DFT-PBE run on YGa2BN4 in Pm, on the lattice of ScGa2BN4 finished: CBM effective mass = 0.30 m_0
PET-MAD-S 1.6 (machine-learned potential) run on ordered Ta0.4Nb0.6As in C2/m, at 6 GPa finished: atomic volume = 18.0 Å³ per atom
CHGNet 0.3.0 (machine-learned potential) run on Ruddlesden-Popper Ba2PbO4 finished: arithmetic mean of the Voigt and Reuss shear moduli = 31.95 GPa, isotropic Young's modulus in the Voigt–Reuss–Hill (VRH) scheme = 85.24 GPa, second-order elastic constant C11 = 136.6 GPa, second-order elastic constant C12 = 43.79 GPa, second-order elastic constant C13 = 65.25 GPa, second-order elastic constant C33 = 154.1 GPa
DFT-r2SCAN run on Sn6O in P-31c (remark: doubtful: it includes the strain energy of another functional's geometry) finished: ΔH_f = -0.02 eV/atom
DFT-r2SCAN run on Ni2GeSi2 in I4/mmm finished: electronic density of states near the Fermi level (within about 0.2 eV) = 0.441 states/eV per atom
PET-OMat-S (machine-learned potential) run on Mg2AlNbS6 in R3 finished: ΔH_f = -1.07 eV/atom
DFT (LDA) run on ordered Sc0.5Ga0.5N in P4/mmm, on the lattice of ScAlN2 finished: second-order elastic constant C44 = 168.8 GPa
WC run on MoCo2 in Fd-3m, on the lattice of NbCo2 finished: net magnetic moment μ = 0.52 μB per atom